Computed values

- monoclinic ordered Sr0.5Ca0.5AuSb in Cm, No. 8: DFT (LDA) (remark: doubtful: the cell and its end members may not have kept one structure) mixing energy relative to SrAuSb and CaAuSb in the P-6m2 structure 8.150 meV/atom